Simulation summary

| crystal | symmetry | method | remark | result |
|---|---|---|---|---|
| LaMn$_2$AlGaC | #99 | HSE06 | doubtful | shear modulus (Hill average) 67.18 GPa; Young's modulus (Hill average) 161.8 GPa; elastic constant C11 173.0 GPa; elastic constant C12 66.13 GPa; elastic constant C13 48.67 GPa; elastic constant C33 151.3 GPa |
| PbSn$_3$Te$_2$Se$_2$ | #65 | MACE-MPA-0 (machine-learned potential) | - | shear modulus (Hill average) 19.76 GPa; Young's modulus (Hill average) 50.84 GPa; highest zone-centre vibration of the computed cell 126.9 cm⁻¹; Poisson's ratio (Hill average) 0.287; longitudinal speed of sound in a polycrystal 3.182 km/s; transverse speed of sound in a polycrystal 1.740 km/s |
| MgZn$_5$S$_3$Te$_3$ | #156 | PBEsol | - | shear modulus (Hill average) 23.34 GPa; Young's modulus (Hill average) 61.48 GPa; elastic constant C11 87.76 GPa; elastic constant C12 40.14 GPa; elastic constant C13 33.82 GPa; elastic constant C33 114.8 GPa |
| W5Ru3 | Cmmm | PET-OMat-S (machine-learned potential) | - | shear modulus (Hill average) 111.8 GPa; Young's modulus (Hill average) 296.7 GPa; Poisson's ratio (Hill average) 0.327; longitudinal speed of sound in a polycrystal 5.139 km/s; transverse speed of sound in a polycrystal 2.607 km/s; elastic Debye temperature 349.5 K |